First-principles data

O at an interstitial site in low-density amorphous InGaZnO$_{4}$, ρ = 5.24 g cm⁻³, at a site where it rests at charge 0 as a peroxide ion, with O bonded to Ga at 1.93 Å, Zn at 2.25 Å, In at 2.48 Å, and O bonded to Zn at 2.11 Å, In at 2.15 Å, Zn at 2.38 Å; DD-PBE0 (remark: a learned potential made the glass; not checked against measurements, and a related check on crystals missed; a single hole may be bound too weakly; one site in one model; a lower form of another sort isn't counted); (0/1−) thermodynamic transition level below the conduction band edge: 1.31 eV; (1−/2−) thermodynamic transition level below the conduction band edge: 2.06 eV; (0/1−) thermodynamic transition level above the valence band edge: 2.61 eV; (1−/2−) thermodynamic transition level above the valence band edge: 1.86 eV